Computed values

L12 Cu₃Pd (Pm-3m, cubic) by DFT (r2SCAN) => lattice constant a 3.677 Å, density 9.922 g/cm³, mean distance to the nearest neighbour 2.600 Å, shortest distance from Pd to its first shell of neighbours 2.600 Å, longest distance from Pd to its first shell of neighbours 2.600 Å [observed: a = 3.65 Å (L1_2)]
Ag8Cu (C2/m), +3% biaxial strain in the (100) plane by DFT (r2SCAN) => volume 17 Å³/atom
tetragonal PtRu₂Zr₃ (P4/mmm, tetragonal) by DFT-PBEsol (remark: doubtful) => density of states within about 0.2 eV of the Fermi level 0.642 states/eV per atom
cubic CmPd₃ (Pm-3m, cubic) by r²SCAN+SOC => magnetic moment 0.0 μB/atom
monoclinic ordered Sr₀.₅Ca₀.₅RuO₃ (C2/m, monoclinic) by DFT-PBEsol => lowest optical phonon at the zone centre (negative if imaginary) 69.08 cm⁻¹
orthorhombic ordered Cd₀.₂Hg₀.₆Mg₀.₂Se (Imm2, orthorhombic), under an applied pressure of 4.5 GPa by B3LYP (remark: doubtful) => extinction coefficient at 589 nm 0.457, refractive index at 193 nm 2.484
tetragonal VNbF₆ (I4/mmm, tetragonal), under biaxial strain of +1% in the (110) plane by DFT-PBEsol => volume 16 Å³/atom
rhombohedral HgAsP (R3m, rhombohedral) by hybrid DFT (HSE06) (remark: doubtful: it relaxed to a cell whose proportions differ from the given one's by over 8%) => elastic constant C44 1.85 GPa, Poisson's ratio (Hill average) 0.235